First-principles data

[PBE0-D3(BJ) on r2SCAN+rVV10 geometries] amorphous MgSiO3 network, one Kr atom, at one cell's bottleneck, in a ring of 2 Mg, 3 Si and 5 O atoms, centred 1.69 Å from the nearest atom of the undisturbed glass, closest contact Kr to O 2.57 Å (remark: not checked against measurements; a learned potential made the glass; bonds of the glass change; counted from a lower form of the glass): barrier to permeation (highest point of the easiest path through the glass, relative to the free gas) = 4.05 eV, barrier to diffusion (highest point of the easiest path through the glass, relative to the lowest site) = 4.05 eV
[RPBE ΔSCF on r2SCAN+rVV10 geometries] (0001) face of ruthenium with 25% of its hcp hollows filled by oxygen in a 2×2 superstructure, O atom (bonded to C, and to Ru of the surface; one of 3 alike) of intact adsorbed Co(CO)3(NO), coverage 0.99 × 10¹⁴ cm⁻² (remark: not checked against measurements): core-level O 1s binding-energy shift (relative to O bonded to C in gaseous Co(CO)3(NO), after adding the adsorbate-free surface's work function) = -3.85 eV
[r2SCAN ΔSCF on r2SCAN+rVV10 geometries] SiO2(101) (α-cristobalite, single SiOH: 4.9 nm⁻²), C atom (in a molecule with no bond to the surface; bonded to 3 H and N; one of 2 alike) of intact adsorbed SiH3(NMe2), coverage 0.61 × 10¹⁴ cm⁻² (remark: its lab check passed, but had no case like this): core-level C 1s binding energy (from the vacuum level of the adsorbate-free surface, calibrated to one measured line) = 291.50 eV
[r2SCAN on HSE06 geometries] 4H-SiC, F atom occupying a C lattice site neighboring a Ga atom occupying a Si lattice site, 4H crystal, complex on hexagonal (h) silicon and cubic (k) carbon sites, Q = +1, electron spin 1/2, roughly C1 geometry (remark: this charge is never the stable one): net spin on all the C atoms = 0.20 electrons, net spin on all the F atoms = 0.12 electrons, net spin on all the Ga atoms = 0.06 electrons, net spin on all the Si atoms = 0.62 electrons
[HSE06 on r2SCAN geometries] amorphous In-Ga-Zn oxide (In:Ga:Zn = 1:1:2), O atom (bonded to 1 In, 1 Ga and 1 Zn; 2.72 Å from the defect) at an O vacancy holding one H (charge -1; as H on metal; the missing O was bonded to 1 Ga and 2 Zn; nearest metals Zn at 1.6 Å, Ga at 1.7 Å, Zn at 2.1 Å, Zn at 3.2 Å and Ga at 3.3 Å) (remark: such values missed their lab check; a learned potential made the glass; it may ionize in a larger cell; metals trap two of the electrons, and in HSE06 such forms are almost never as stable as charge +1): quadrupole coupling C_Q of ¹⁷O = 5.97 MHz
[DFT-PBEsol] aminated monoclinic-phase HfO2(001) surface with 3.8 nm⁻² bridging NH2 plus 3.8 nm⁻² bridging OH, band of the wag of NH2 bonded to two Hf (mixed with the twist of NH2 bonded to two Hf; 3 modes per cell) at the reacting site before the step N-H* + HfCl4 → N-HfCl3* + HCl, lateral cell size 1.1 nm² (remark: not checked against measurements): infrared intensity (per cell, field normal to the surface) = 3.4 km/mol
[DFT (r2SCAN)] amorphous In-Ga-Zn-O (In:Ga:Zn = 10:1:1), O atom (bonded to 3 In and 1 Ga; to 4 In without the defect; 3.62 Å from the defect) at interstitial H (charge +1; as a hydroxyl; nearest metals In at 2.8 Å, Zn at 2.8 Å, In at 2.9 Å, Ga at 3.4 Å and In at 3.7 Å) (remark: not checked against measurements; a learned potential made the glass; includes a lasting rearrangement of the glass; without the cell's charged background, about 0.2 eV higher per unit of positive charge; with the core hole its sign may differ): initial-state O 1s binding-energy shift (relative to its element's mean in the defect-free film) = -0.01 eV, initial-state O 1s binding-energy shift (relative to the same atom without the defect) = 0.67 eV
[CCSD(T)//ωB97X-D3(BJ)] reaction of Sn(CH3)2I2 with HI to form Sn(CH3)I3 and CH4 in the gas phase (remark: the same calculation in ωB97M-V missed its lab check on activation energies; its basis overbinds saddles with such heavy atoms, so the barrier is probably too low): activation enthalpy at 298 K (from separated reactants, singlet path) = 115.4 kJ/mol
[RPBE on r2SCAN+rVV10 geometries] ferroelectric Pca2_1 Hf0.5Zr0.5O2(001) film sandwiched between V(110) electrodes under short-circuit conditions, single-domain ordered-alloy slab with 8 cation planes, bcc vanadium strained to fit it, atomically abrupt interfaces, polarization measured from the cubic fluorite structure (remark: the same calculation in r2SCAN+rVV10 missed its lab check; includes any change in the interface's bonding): change in the electron barrier on polarization switching (pointing away from the electrode minus toward it) = 0.38 eV
[r2SCAN ΔSCF] amorphous In-Ga-Zn-O (In:Ga:Zn = 4:1:1), O atom (neighbours In at 2.14 Å (which has 5 O), In at 2.20 Å (6 O), In at 2.26 Å (6 O), In at 2.27 Å (5 O); 3.6 Å from the defect) at an O vacancy (charge +2; the missing O was bonded to 3 In; nearest metals In at 2.3 Å, In at 2.4 Å, In at 2.8 Å, In at 3.6 Å and In at 3.6 Å) (remark: not checked against measurements; a learned potential made the glass; includes a lasting rearrangement of the glass; without the cell's charged background, about 0.2 eV higher per unit of positive charge): core-level O 1s binding-energy shift (relative to its element's mean in the defect-free film) = 0.20 eV
[r2SCAN+rVV10] a-InGaZnO4 slab with a surface OH concentration of 6.9 per nm², reaction OH* + H2S → SH* + H2O (surface group's replacement), periodic cell with a 1.16 nm² cross section (remark: not checked against measurements; a higher saddle may lie on the way; one patch of a glass that a learned potential made; other bonds change too; the saddle covers only a later part of the step; the saddle covers only part of the step): reverse barrier (from an intermediate) = 0.60 eV
[DD-PBE0 on HSE06 geometries] rutile SnO2 (P4_2/mnm), In atom occupying a Sn lattice site neighboring a N atom occupying an O lattice site, charge +3, spin 1/2, about C1 symmetry, nucleus: Sn with 6 O at 2.02 to 2.24 Å, 3.1 Å from the atom with the most spin (remark: the isotropic part lacks core polarization): isotropic ¹¹⁹Sn hyperfine coupling a = -194 MHz, axial ¹¹⁹Sn hyperfine coupling b (A∥ = a + 2b) = -12.2 MHz
[r2SCAN+rVV10] isolated slab with 6 metal-atom layers built from bulk ferroelectric Pca21 ZrO2 in the (100) orientation, polar along c, 1×2 lateral cell, bare faces, 2 Y for Zr with 1 O vacancy per 51 Å², dopants in the innermost layers (remark: not checked against measurements; the doped film is only metastable): mean change on doping in the bond vectors of cation layer 1 (counted from the surface, mean of both faces) = 0.18 Å, mean change on doping in the bond vectors of cation layer 2 (counted from the surface, mean of both faces) = 0.22 Å, mean change on doping in the bond vectors of cation layer 3 (counted from the surface, mean of both faces) = 0.24 Å
[rev-vdW-DF2] hydroxylated (0001) surface of α-Al2O3 at a bridging OH coverage of 15.3 nm⁻², band of the bend of OH bonded to two Al (mixed with the bend of OH bonded to two Al and Hf; the highest in wavenumber of 3 such; one mode per cell) at the reacting site before the step O-H* + (O)2HfCl2* → (O)3HfCl* + HCl (earlier: HfCl4 binds at O-H and loses Cl as HCl, then the grafted group loses Cl as HCl to another O-H), lateral cell size 1.4 nm² (remark: not checked against measurements): infrared intensity (per cell, field normal to the surface) = 0.0 km/mol
[r2SCAN+rVV10] wurtzite ZnO(0001) capacitor with short-circuited W(110) electrodes, 8 cation planes thick, bcc W strained to fit the film, single domain, planes counted from the interface that the polarization points away from (remark: not checked against measurements; an interface reacted): density of states at the Fermi level in cation plane 7 = 0.012 per eV per cation, density of states at the Fermi level in cation plane 8 = 0.071 per eV per cation
[HSE06 on r2SCAN geometries] amorphous In-Zn-O with In:Zn = 2:1, O atom (bonded to 2 In and 1 Zn at 1.89 to 2.21 Å), defect-free, melt-quenched sample 6 (remark: such values missed their lab check; a learned potential made the glass): quadrupole coupling C_Q of ¹⁷O = 4.71 MHz
[r2SCAN+rVV10] Ge4SeS3 (P-1), interstitial B, an ordered alloy (remark: the spin is unsure; a lower state may be missing; this charge state isn't settled): local moment on the B atom (charge +2, in its PAW sphere) = 0.05 μB, local moment on the B atom (charge -2, in its PAW sphere) = 0.09 μB
[r2SCAN+rVV10+SOC] adsorbed F atom on suspended monolayer WS2 (2H phase) under 2% biaxial compression (remark: such values missed their lab check): transition level above valence band (+1/0) = 0.04 eV, transition level below conduction band (+1/0) = 1.72 eV, transition level relative to the vacuum level (+1/0) = -5.61 eV, transition level above valence band (0/-1) = 0.76 eV, transition level below conduction band (0/-1) = 1.00 eV, transition level relative to the vacuum level (0/-1) = -4.89 eV
[ωB97M-V//ωB97X-D3(BJ)] the gas-phase dissociation NbF5(PMe3)⁻ → NbF5⁻ + PMe3 (remark: not checked against measurements): dissociation energy at 0 K = 0.65 eV
[r2SCAN+rVV10] a single Au adatom on Rh(100) (remark: this method missed its lab check on metal adatoms; the program warned about an electronic state): adsorption energy from the free atom (negative if bound) = -3.958 eV
[RPBE//r2SCAN+rVV10] anatase TiO2(101), fluorinated, with 5.2 terminal F and 5.2 bridging F nm⁻², etch step *TiF + *O + HF(g) + H2O(g) → *TiF-F + *O-H + H2O(g), where F is shared with Ti (HF splitting its H-F bond over TiF and O, with H2O as the proton's relay), at a site with one Ti that starts bonded to O at 1.86, O at 1.93, O at 1.93, O at 1.96, O at 2.00 and F at 1.98 Å, 1.16 nm² cell (remark: not checked against measurements; an adsorbed atom ends beneath the surface): reaction energy (from the separated reactants to the separated products, at the best site found) = 1.13 eV
[LC-ωPBE-D3(BJ)/SMD//B3LYP-D4] aqueous-phase scission of the Si-O linkage by HF with H3O⁺ in the Si(CH3)F2-OSiH3 cluster representing a low-κ organosilicate dielectric, associative route in 1 M pre-associated etchant with 3 extra explicit solvent waters, an alternative to the lowest-lying route located (remark: this method missed its lab check): Gibbs energy barrier at 25 °C (largest rise from the reactants or any minimum reached first) = 71.4 kJ/mol
[HSE06 on r2SCAN geometries] Si-site-doped SiGe (F-43m) with 3.7×10²⁰ Se atoms per cm³ (1.56% of that sublattice), ordered alloy, neutral dopants in a periodic supercell, undoped r2SCAN lattice parameters, -43m site symmetry, without SOC (remark: not checked against measurements; its carriers are neither clearly free nor bound): band velocity relative to the undoped band's (corrected for the array's band folding, conduction band, at the level that one electron per dopant would reach) = 0.98, spectral weight kept by the unfolded band (conduction band, at the level that one electron per dopant would reach) = 83 %, share of the band on Se (conduction band, at the level that one electron per dopant would reach) = 2.3 %, share of the band on the replaced atom before doping (conduction band, at the level that one electron per dopant would reach) = 0.7 %
[harmonic transition-state theory on optB88-vdW//rev-vdW-DF2] Si3H8* → SiH3SiH2SiH2* + H* on Si-terminated C54-TiSi2(111) with 15.4 F/nm² preadsorbed, simulation cell of 1.36 nm² in the surface plane (remark: the same calculation in rev-vdW-DF2 missed its lab check on clean surfaces' barriers; the layer has a lower arrangement that the search missed; the surface itself rearranges; counts from the reactant's rearranged layer; may include a further rebuilding of the surface): log10 of the reaction probability per collision from the gas (300 °C, if the layer doesn't block it) = -14.0
[hybrid DFT (HSE06)] β-Ga2O3 (C2/m), Ca atom occupying a Ga lattice site neighboring a Fe atom occupying a Ga lattice site, charge +1, spin 3/2, on the Ga site with 6 O at a mean 2.00 Å and the Ga site with 6 O at a mean 2.00 Å, about C1 symmetry, nucleus: O with 1 Fe at 1.83 Å and 2 Ga at 1.90 to 2.02 Å, 1.83 Å from the atom with the most spin (remark: the ground state is unsure): net p spin on the atom (in its PAW sphere) = 0.018 electrons
[transition-state theory with Eckart tunneling on ωB97M-V//ωB97X-D3(BJ)] the gas-phase abstraction HfCl4 + GeH3 → HfCl3 + GeH3Cl (remark: not checked against measurements; a lower saddle may exist; strong spin-orbit coupling is left out): log10 of the reaction probability per collision (100 °C, high-pressure limit) = -13.0, log10 of the reaction probability per collision (200 °C, high-pressure limit) = -11.1, log10 of the reaction probability per collision (300 °C, high-pressure limit) = -9.8, log10 of the reaction probability per collision (400 °C, high-pressure limit) = -8.9
[r2SCAN+rVV10] amorphous La2Si2O7 network, reaction Si-O + HF → Si-F + H-O of one molecule with one Si-O bond, lowest among the bonds of this kind examined (remark: barely checked against measurements; a learned potential made the glass; probably about 0.2 eV too low, to judge by coupled cluster on molecules; the search is unsure in glasses with a metal; the molecule may have easier ways to react; the attacked bond doesn't fully break): transition-state energy (relative to the free gas and the empty glass) = -0.63 eV
[DFT (r2SCAN)] OsSi (Pm-3m) (remark: not checked against measurements): bulk ballistic conductance per area at 300 K (along [111]) = 0.470 ×10¹⁵ S/m²
[hybrid DFT (HSE06)] wurtzite GaN with As on 4.17% of the anion sites, stress-free, Ga48N46As2 cell, single domain (remark: the same calculation in r2SCAN+rVV10 missed its lab check): piezoelectric constant d33 = 2.6 pm/V, piezoelectric constant d31 = -1.3 pm/V, piezoelectric constant d15 = -2.7 pm/V, piezoelectric constant d33,f of a clamped film (along c) = 2.00 pm/V
[DFT (r2SCAN)] amorphous In-Zn-O with In:Zn = 1:3, In atom (with a share of the trapped electrons; neighbours O at 2.14, 2.18, 2.26 and 2.41 Å; nearest metal In at 2.93 Å; 2.09 Å from the defect) at an O vacancy (charge 0; the missing O was bonded to 2 In and 1 Zn; nearest metals In at 2.0 Å, In at 2.1 Å, Zn at 2.6 Å, Zn at 2.8 Å and Zn at 3.4 Å) (remark: not checked against measurements; a learned potential made the glass; it may ionize in a larger cell; with the core hole its sign may differ): initial-state In 1s binding-energy shift (relative to its element's mean in the defect-free film) = 0.37 eV, initial-state In 1s binding-energy shift (relative to the same atom without the defect) = 0.21 eV
[PBE0-D4//rev-vdW-DF2] solid Ga2(C4H7O3)2(Me)4 (C4H7O3 has SMILES COC(=O)C(C)[O-]), molecular solid, space group P21, 2 formula units in the primitive cell (remark: the same calculation in rev-vdW-DF2 missed its lab check on differences between like compounds; melting and decomposition are ignored; this method overstates metal-organics' vapor pressures, on average over tenfold): log10 of the vapor pressure in Pa (25 °C) = -0.1, log10 of the vapor pressure in Pa (50 °C) = 1.3, log10 of the vapor pressure in Pa (100 °C) = 3.6, log10 of the vapor pressure in Pa (150 °C) = 5.3, sublimation temperature at a vapor pressure of 1 Torr = 339 K
[PBE0-D3(BJ)/SMD//B3LYP-D4] the aqueous cleavage of the Ti-O bond of Ti(OSiH3)2(OH)-OSiH3 (a cluster model of a silicate of Ti) by water, 3 further explicit waters, in pure water, hydrolysis (remark: this method missed its lab check; the change with temperature is unreliable; the metal has fewer neighbors than in many solids, so may react far more easily than its film; the metal may hold too few waters; ωB97M-V's barriers on metals are below measured ones; forms with a further bridge, which can be much lower, were left out): log10 of the Eyring rate per bond in s⁻¹ (80 °C, in pure water) = 3.6, log10 of the Eyring rate per bond in s⁻¹ (160 °C, in pure water) = 3.5